Calculated properties

At the B2GP-PLYP-D3(BJ)//ωB97X-D3(BJ) level, the gas-phase dissociative ionization e⁻ + SnMe3(CH2Ph) → SnMe2(CH2Ph) + CH3⁺ + 2 e⁻ (remark: not checked against measurements) shows a thermochemical threshold energy at 0 K of 12.65 eV.

At the DD-r2SCAN + one-dimensional multiphonon theory with HSE06 coupling level, As on Si's site next to Se on Si's site in diamond cubic Si (Fd-3m) (net spin 0 μB at charge +1 and 1 μB at charge 0) (remark: from an extrapolated curve; other routes probably dominate; such values missed their lab check badly, and real capture can be far faster) shows a direct multiphonon capture cross-section at 300 K (electron capture at charge +1) of 8.1e-16 cm².

At the CCSD(T)//ωB97X-D3(BJ) level, the gas-phase dissociation ZnMe(SH) → ZnMe + SH (remark: not checked against measurements) shows a bond dissociation energy at 0 K of 3.78 eV.

At the PBEsol + Boltzmann transport with a constant relaxation time level, A15 IrV3 (r2SCAN-relaxed structure) (remark: the same calculation in r2SCAN missed its lab check on Hall coefficients for a constant mean free path; the mean Hall coefficient's sign depends on the scattering that is assumed) shows an ordinary weak-field Hall coefficient at 295 K (negative if electron-like) of -0.188 ×10⁻¹⁰ m³/C.

At the LAK on r2SCAN geometries level, a Ga atom (bonded to 5 O; to 4 O without the defect; 2.42 Å from the defect) at interstitial H (charge -1; as a hydroxyl; nearest metals Ga at 2.2 Å, Zn at 2.4 Å, Ga at 2.4 Å, In at 2.9 Å and Ga at 3.0 Å) in glassy InGaZnO4 (remark: such values missed their lab check; a learned potential made the glass; metals trap two of the electrons, and in HSE06 such forms are almost never as stable as charge +1; includes a lasting rearrangement of the glass) shows a quadrupole coupling C_Q of ⁷¹Ga of -8.5 MHz.

At the ωB97M-V/SMD//B3LYP-D4 with 12 explicit outer waters level, the aqueous-phase complexation of [ZrCl5(H2O)]⁻ with Cl⁻ yielding [ZrCl6]²⁻ and H2O (remark: this method missed its lab check; the method's mean absolute error on like measurements is 1.8 log units) shows a log10 of the binding constant at 25 °C of -5.7 and a standard Gibbs energy of reaction at 25 °C of 32.7 kJ/mol.

According to B3LYP-D4/C-PCM with no outer waters, the uncharged aqueous species [PtCl3(OH)(H2O)2] (octahedrally coordinated, singlet spin state) has a O-H bond length of the most positive H of 0.976 Å, a zero-point energy of 180.7 kJ/mol and a coordination number of Pt of 6.

According to ωB97X-D3(BJ), an intermediate species in the vapor-phase ligand exchange of Ta(CH3)3Cl2 with AlH3 producing TaH(CH3)2Cl2 and AlH2(CH3) (spin multiplicity 1, containing both the breaking and the forming bonds) has a Al-C distance (bond that the reaction forms) of 2.10 Å and a Al-C Mayer bond order (bond that the reaction forms) of 0.60.

According to HSE06 + transition-state theory with a kT/h prefactor, a Ge DB backed by three Ge atoms near the Ge(001)/GeO2 interface (1.5 Å into the Ge from interface 2, total charge 0, reaction: Ge• + H2 → Ge-H + H) (remark: one path at one site in one model; the released atom ends up bonded, not free; more than one step, with one saddle converged; not checked against measurements) has a log10 of the zero-point-corrected forward rate per second (at 125 °C) of -2.6 and a log10 of the zero-point-corrected forward rate per second (at 400 °C) of 4.0.

At the CCSD(T)//ωB97X-D3(BJ) level, the gas-phase dissociative electron attachment e⁻ + ReO2 → ReO + O⁻ (remark: not checked against measurements; a ground state's spin is unsure; lacks the spin-orbit correction) shows a thermochemical threshold energy at 0 K of 5.41 eV.

At the r2SCAN level, an O atom (bonded to 2 In and 1 Zn; 3.87 Å from the defect) at interstitial H (charge +1; as a hydroxyl; nearest metals Ga at 2.5 Å, Zn at 2.6 Å, Zn at 2.6 Å, Ga at 2.7 Å and In at 2.7 Å) in a-In–Ga–Zn–O with cation ratio In:Ga:Zn = 1:1:2 (remark: not checked against measurements; a learned potential made the glass; without the cell's charged background, about 0.2 eV higher per unit of positive charge; with the core hole its sign may differ) shows an initial-state O 1s binding-energy shift (relative to its element's mean in the defect-free film) of -0.51 eV and an initial-state O 1s binding-energy shift (relative to the same atom without the defect) of 0.11 eV.

At the r2SCAN on HSE06 geometries level, N on O's site in Si2N2O (Cmc21) (charge 0, spin 1/2, about Cs symmetry, nucleus: N with 3 Si at 1.72 Å, 2.65 Å from the atom with the most spin, mean of 2 alike) shows a quadrupole coupling eQVzz/h of ¹⁴N of -1.75 MHz and a net spin on the atom (in its Voronoi cell) of 0.061 electrons.

At the r2SCAN-D4/SMD//B3LYP-D4 with 12 explicit outer waters level, the complexation reaction [CoCl2(H2O)4] + Cl⁻ ⇌ [CoCl3(H2O)3]⁻ + H2O in aqueous solution (remark: the same calculation in ωB97M-V/SMD missed its lab check; the method's mean absolute error on like measurements is 1.9 log units) shows a log10 of the binding constant at 25 °C of -3.2.

At the ωB97M-V without VV10//ωB97X-D3(BJ) level, gaseous MoCpCl2 (name: dichloro(cyclopentadienyl)molybdenum) shows a dipole moment of 6.35 D.

At the HSE06 level, Ni interstitial within a freestanding 1T-SnS2 monolayer (remark: the same atoms are lower as another defect; a hybrid suits the metal reservoir poorly; not checked against measurements) shows a formation energy when neutral (from fcc Ni) of 1.18 eV.

At the optB88-vdW//r2SCAN+rVV10 level, the reaction Mo(NtBu)2(NMe2)2 → Mo(NtBu)2(NMe2)* + NMe2* (Mo(NtBu)2(NMe2)2 = bis(tert-butylimido)bis(dimethylamido)molybdenum) at a full inhibitor layer of 3-hexyne (bound by hexyne → C6H9* + ½ H2; 2.8 per nm²) on bare (100) face of TiN (A = 1.78 nm² per cell) (remark: not checked against measurements; an unconfirmed saddle; its electronic state is in doubt; the inhibitors move aside, over an unknown barrier) shows a transition-state energy (relative to the separated reactants) of 1.36 eV, an activation barrier (from the adsorbed state) of 2.34 eV and a shift of the transition-state energy by the inhibitor (inhibited less uninhibited surface, each at its best site) of 3.98 eV.